Compound; Space group; Case; Method; Result
1T-titanium diselenide; -; Au_Ti center, substituted fraction x = 1/9; r2SCAN+D3(BJ); substitution energy 4.89 eV
monoclinic SrBa3N2FBr; Pm; -; HSE06 hybrid DFT; alloy formation enthalpy from the R-3m parent compounds Ba4N2FBr and Sr4N2FBr 8.515 meV per atom